Simulation summary

Ti6Zn5In [No. 71] | r2SCAN meta-GGA | B_0: 112 GPa
Y2RhGa6 [No. 164] | r2SCAN meta-GGA | closest Rh–Ga contact distance: 2.53 Å | closest Y–Ga contact distance: 3.05 Å
HfTa3Ga2 [No. 42] | r2SCAN meta-GGA | Hf 5d projected DOS at the Fermi level (states/eV per Hf atom): 0.60 | Ta 5d projected DOS at the Fermi level (states/eV per Ta atom): 0.66 | Ga 4s projected DOS at the Fermi level (states/eV per Ga atom): 0.006 | Ga 4p projected DOS at the Fermi level (states/eV per Ga atom): 0.083
RbKAs3 [No. 69] | r²SCAN+rVV10 | E_form: -0.5 eV atom⁻¹
Tb4Rh7Sb6 [Im-3m] | r2SCAN meta-GGA | volume: 20 Å³/atom
TlMo6Se8 [R-3] | r2SCAN meta-GGA | maximum ρλ over the transport axes: 51.5 ×10⁻¹⁶ Ω m²
Co2FeGe [P4/mmm] | r2SCAN meta-GGA | main component V_zz of the EFG tensor at Co: -4.05 ×10²¹ V/m² | η of the EFG at Co: 0.00 | unsigned quadrupole coupling constant (QCC) of Co: 41.1 MHz | highest ν_NQR(Co): 8.81 MHz | main component V_zz of the EFG tensor at Fe: 2.88 ×10²¹ V/m² | η of the EFG at Fe: 0.00
ordered Y3AsTe1.5Se0.5 [No. 12] | r²SCAN+rVV10 | C_abs/V of a small sphere in water (400–700 nm): 15 μm²/μm³ | C_abs/V of a small sphere in water (700–1350 nm): 18 μm²/μm³